monoclinic As<sub>2</sub>Se<sub>3</sub> [P2<sub>1</sub>/c], vanadium replacing As, Wyckoff position 4e, coordinated by 3 Se at 2.42 Å on average by HSE -> distance from the V atom to its nearest neighbour, Se (charge +1) 2.32 Å, displacement of the V atom from the lattice site (charge +1) 0.50 Å, distance from the V atom to its nearest neighbour, Se (charge 0) 2.37 Å, displacement of the V atom from the lattice site (charge 0) 0.17 Å, distance from the V atom to its nearest neighbour, Se (charge -1) 2.54 Å, displacement of the V atom from the lattice site (charge -1) 0.35 Å